rock-salt magnesium oxide, H(i) center, BTE-RTA, T = 300 K, q = -1, n_def = 1e20 cm⁻³, carrier-phonon scattering not included
functional: r2SCAN + T-matrix and Boltzmann transport
remark: this method missed its lab check on dopants that give free carriers; the defect's scattering is probably a little low
vibrational frequency below which modes carry 50% of the phonon heat flux: 6.1 THz
phonon mean free path Λ corresponding to a normalized cumulative thermal conductivity of 50%: 30 nm

OH-terminated amorphous Al2O3 (7.2 OH nm⁻²), reaction O-H* + Ru(dmbd)(CO)3 → O-Ru(CO)3(dmbd·H)* (Ru(dmbd)(CO)3 = tricarbonyl(2,3-dimethylbutadiene)ruthenium), 1.11 nm² surface unit cell
functional: HSE06-D3(BJ)//r2SCAN+rVV10
remark: not checked against measurements; one patch of a glass that a learned potential made; the slab has a lower form
reaction energy with the products still adsorbed, referenced to the separated reactants: -0.21 eV